First-principles data

| compound | symmetry | case | theory | remark | VBM depth below vacuum [eV] |
|---|---|---|---|---|---|
| Pb$_{2}$CdSeTe$_{2}$(11-20) slab | P3m1, #156 | t$_{film}$ = 4.4 Å | r²SCAN | - | 5.1 |
| Cs$_{2}$NaScH$_{6}$ | - | thin film exposing the (110) face, ~9 Å thick, outermost H replaced by Br | HSE | - | 5.4 |
| Sc$_{2}$GeTe(11-20) slab | P6$_{3}$/mmc, #194 | t$_{film}$ = 4.0 Å | r²SCAN | - | 5.0 |
| Na3Ca2TaO6 | Fddd | (001) surface, 14.6 Å film | GGA-PBEsol | - | 3.8 |
| ordered In$_{0.8}$Ga$_{0.2}$As$_{0.8}$Sb$_{0.2}$(010) slab | Cm, #8 | t$_{film}$ = 6.5 Å | HISS | - | 5.4 |
| ordered In$_{0.25}$Ga$_{0.75}$As$_{0.25}$Sb$_{0.75}$(11-20) slab | R3m, #160 | t$_{film}$ = 8.6 Å | HSE | - | 5.0 |
| ordered Sn$_{0.5}$Ge$_{0.25}$Si$_{0.25}$O$_{2}$(100) slab | Imm2, #44 | t$_{film}$ = 9.7 Å | WC | - | 7.1 |
| ordered PbS$_{0.75}$Se$_{0.25}$(010) slab | Pmmn, #59 | t$_{film}$ = 9.0 Å | MS0 | - | 4.5 |
| MgSbSe$_{2}$Br(010) slab | C2/m, #12 | t$_{film}$ = 7.9 Å | HISS+SOC | - | 6.5 |
| SnSSe | C2/c, #15 | ultrathin sheet, number of layers: 2 | r²SCAN+D3(BJ) | - | 6.6 |
| WSTe | P63mc | sheet, 1 layer | r²SCAN | doubtful | 4.4 |
| ZrTeSe$_{4}$ | C2/m, #12 | ultrathin sheet, 1L | r²SCAN+D3(BJ) | - | 5.8 |
| RhAsTe(001) slab | P2$_{1}$3, #198 | t$_{film}$ = 12.3 Å | LDA | - | 5.0 |
| chromium sulfide chloride | P3m1, #156 | ultrathin sheet, 1L | LDA | doubtful | 6.2 |
| ordered In$_{0.8}$Ga$_{0.2}$P$_{0.4}$As$_{0.6}$(100) slab | C2, #5 | t$_{film}$ = 18.7 Å | r²SCAN | - | 4.7 |
| CaY$_{2}$Se$_{4}$(110) slab | Imma, #74 | t$_{film}$ = 11.6 Å | HSE | - | 5.8 |
| Ca$_{4}$AuAgN$_{2}$(010) slab | Amm2, #38 | t$_{film}$ = 7.0 Å | HSE | - | 3.2 |
| ZnAs2 | P43212 | (001) surface, 19.3 Å film | SCAN+rVV10 | - | 4.9 |
| cadmium selenate(100) slab | Pmn2$_{1}$, #31 | t$_{film}$ = 13.1 Å | GGA-PBEsol | - | 7.9 |
| InCdBr$_{3}$(001) slab | Pnma, #62 | t$_{film}$ = 15.1 Å | HSE | - | 5.9 |
| InGa3P3As | R3m | (11-20) surface, 7.9 Å film | r²SCAN+D4 | - | 5.4 |
| Na$_{2}$ZnSiSe$_{4}$(100) slab | I-4, #82 | t$_{film}$ = 6.7 Å | HSE | - | 6.2 |
| ordered In$_{0.8}$Ga$_{0.2}$As(100) slab | I-4, #82 | t$_{film}$ = 9.5 Å | MS0 | - | 4.7 |
| Pb$_{3}$S$_{2}$Se(010) slab | C2/c, #15 | t$_{film}$ = 19.0 Å | GGA-PBEsol | - | 4.4 |